Calculated properties

Within DFT-PBEsol, HfZrO4 in Pmmn (-1% biaxial strain in the (001) plane) is found to have an electron effective mass of 0.92 m_e.

Within DFT-r2SCAN, GeCSi2O8 in C2 is found to have an electron effective mass of 0.59 m_e.

Within DFT-r2SCAN, manganese aluminate spinel is found to have an electron effective mass of 0.38 m_e.

Within optB88-vdW, In$_2$GaYN$_4$ in Pm, no. 6 is found to have an electron effective mass of 0.11 m_e.

Zr2HfSiO8 in Cmmm was studied in DFT-PBE, where its electron effective mass equals 0.79 m_e.

LaAlSe$_3$ in I-4m2, no. 119 was studied in DFT-PBE (remark: doubtful: the gap is so narrow that the bands may be inverted), where its electron effective mass equals 0.42 m_e.

ScAl$_4$BN$_6$ in P3m1, no. 156 was studied in AM05, where its electron effective mass equals 0.76 m_e.

zinc sulfide in P3m1, no. 156 was studied in DFT-PBE, where its electron effective mass equals 0.18 m_e. Experimentally, ZnS (phase not stated) has an electron mass of 0.28 m_e (300 K).

Within WC, SnSi2Ge3 in I-4m2 (remark: doubtful: the gap is so narrow that the bands may be inverted) is found to have an electron effective mass of 0.07 m_e.

A 2D sheet of Bi$_3$SbTe$_6$ (biaxial strain ε$_∥$ = +1.6%) was studied in DFT-r2SCAN, where its electron effective mass equals 0.10 m_e.

RbCl in Pm-3m (-1% biaxial strain in the (110) plane) was studied in DFT-PBEsol, where its electron effective mass equals 0.36 m_e. Measurements on unstrained RbCl (Fm-3m) find an electron mass of 1.038 m_e (polaron mass, low temperature, cyclotron resonance).

Within DFT-PBE, bismuth titanate in C2/m, no. 12 (P = 8 GPa) is found to have an electron effective mass of 0.61 m_e.